Computed values

At the r2SCAN+U level, Ca₂ZnFeSi₄O₁₂ (space group C2) shows an average volume of calcium atoms by Bader partitioning of 11.7 Å³, an average volume of zinc atoms by Bader partitioning of 8.6 Å³, an average volume of iron atoms by Bader partitioning of 9.2 Å³, an average volume of silicon atoms by Bader partitioning of 2.8 Å³ and an average volume of oxygen atoms by Bader partitioning of 14.3 Å³.
According to r2SCAN+rVV10, Hg4Te3S (space group P-4m2) has an average volume of mercury atoms by Bader partitioning of 28.7 Å³, an average volume of tellurium atoms by Bader partitioning of 38.6 Å³ and an average volume of sulfur atoms by Bader partitioning of 27.7 Å³.
According to r2SCAN+U, 4H-BaMnO₂ has an average volume of barium atoms by Bader partitioning of 24.8 Å³, an average volume of manganese atoms by Bader partitioning of 13.1 Å³ and an average volume of oxygen atoms by Bader partitioning of 15.4 Å³.
At the r2SCAN level, La₆Au₂O (space group P2₁/c) shows an average volume of lanthanum atoms by Bader partitioning of 29.7 Å³, an average volume of gold atoms by Bader partitioning of 36.1 Å³ and an average volume of oxygen atoms by Bader partitioning of 13.6 Å³.